DFT results

r2SCAN predicts that gallium-site tantalum in GaAs (in the q = +2 charge state) (remark: such values missed their lab check, which had only other elements; one k-point can split like atoms by about 0.3 eV) has an initial-state Ga 2p core-level shift (CLS) in binding energy vs. pristine bulk, mean over 12 atoms 4.1 Å from the defect centre of 0.57 eV.
r2SCAN predicts that In on Ga's site next to interstitial H in wurtzite GaN [P63mc] (charge +1) (remark: such values missed their lab check, which had only other elements) has an initial-state Ga 2p core-level shift (CLS) in binding energy vs. pristine bulk, mean over 2 atoms 2.2 Å from the defect centre of 0.77 eV, a Ga 2p initial-state CLS (binding-energy scale, perfect-crystal reference) of one atom at a distance of 2.3 Å from the defect centre of 0.72 eV and an initial-state Ga 2p core-level shift (CLS) in binding energy vs. pristine bulk, mean over 3 atoms 4.0 Å from the defect centre of 0.38 eV.